Computed values

HSE06 gives N_O in bixbyite indium oxide (#206) (charge +3, spin 1, about C1 symmetry, nucleus: In with 5 O at 2.09 to 2.17 Å, 2.58 Å from the atom with the most spin) an indium-115 quadrupole coupling constant eQV_zz/h of 210 MHz, an EFG asymmetry (V_xx − V_yy)/V_zz of 0.22, a N↑ − N↓ in the atom's Voronoi cell of 0.013 electrons, a site-projected net spin of s character (PAW sphere) of -0.002 electrons, a site-projected net spin of p character (PAW sphere) of 0.002 electrons and an integrated d spin density inside the atomic PAW sphere of 0.007 electrons.
DD-PBE0 on HSE06 geometries gives a V_Ga-Hf_In pair in IGZO (#10) (Ga and Zn ordered in rows, charge -1, spin 1/2, on the In site with 6 O at a mean 2.19 Å, about C1 symmetry, nucleus: In with 6 O at 2.13 to 2.22 Å, 4.87 Å from the atom with the most spin) an indium-115 quadrupole coupling constant eQV_zz/h of 179 MHz and a N↑ − N↓ in the atom's Voronoi cell of 0.000 electrons.